{"compound": "Ba3Au2Zn2P4", "space_group": "P-3m1", "system": "Ga substituting for Zn, 1 in 8", "method": "PBEsol", "DOS near EF (about ±0.4 eV) [states/eV per atom]": 0.248}
{"compound": "CaLa2Pt2", "space_group": "P4/mbm", "system": "neutral Pt interstitial, 30-atom cell, from the pure elements", "method": "r²SCAN+SOC", "remark": "doubtful: it includes the strain energy of another functional's geometry", "defect formation energy [eV]": -0.3}
{"compound": "V₁₂Al₃Ge", "space_group": "Pmmm", "system": "neutral missing vanadium atom (site 3 of 5), 32-atom cell", "method": "rMS-RPBEl", "DOS near EF (about ±0.4 eV) [states/eV per atom]": 1.255}
{"compound": "IrPt₈(110) slab", "space_group": "I4/mmm", "system": "5.9 Å film", "method": "HISS", "work function φ [eV]": 5.9}